Simulation summary

crystal	space group	system	method	100 × F_cubic/F_harmonic at classical thermal displacements	percent 4-phonon contribution to τ⁻¹ of heat-carrying phonons	percentage contribution of tunneling to thermal conductivity
Ba4CaCu3O9	Pm-3n, #223	T/K = 300	r2SCAN	19	10	26
AlBa2LaS5	Cmc2_1, #36	T/K = 300	r2SCAN+rVV10	20	8	6
Ca3Se4Sr	Cmmm, #65	T/K = 600	r2SCAN+rVV10	26	18	6
Ba4BiOSb	I4mm, #107	T/K = 300	r2SCAN+rVV10	19	10	7
ErISe	Pmmn, #59	T/K = 300	r2SCAN+rVV10	19	17	2
monoclinic HfMo2O8	C2/c, #15	T/K = 300	r2SCAN	13	19	16
tetradymite (Bi14S8Te13)	-	T/K = 300	r2SCAN+rVV10	19	7	19
BaSiSr	Pnma, #62	T/K = 300	r2SCAN	19	14	8
winstanleyite (O8Te3Ti)	-	T/K = 300	r2SCAN	14	16	57
huntite-type Al3B4NdO12	-	T/K = 300	r2SCAN	11	7	6
CuPS4	C2/c	at 300 K	r2SCAN+rVV10	17	24	8
AgBaSSe2Y	Cmcm, #63	T/K = 300	r2SCAN+rVV10	20	9	5
NaS2Tl	R-3m, #166	T/K = 300	r2SCAN	26	10	17
BaCaCoN2	C2/m	at 300 K	r2SCAN	24	5	3
BClN2Sr2	Pnma, #62	T/K = 600	r2SCAN	24	25	26
GdO7SbScY	Imma, #74	T/K = 300	r2SCAN	13	14	27
O7Sc2Ti2	C2/m, #12	T/K = 600	r2SCAN	21	21	24
BaYCuTe3	Cmcm	at 600 K	r2SCAN+rVV10	30	21	22
FLu3O12Se4	P6_3, #173	T/K = 600	r2SCAN	21	40	56
Ba2MgReN4	P21/m	at 300 K	r2SCAN	17	6	3
BeSe2Zn	Pmn2_1, #31	T/K = 300	r2SCAN	19	9	0.00
Ba2GeS3F2	Pnma	at 600 K	r2SCAN	28	11	15
Zr2Se	Pnnm	at 600 K	r2SCAN	21	7	14
O5Te2Ti2Y2	I4/mmm, #139	T/K = 600	r2SCAN+rVV10	25	10	12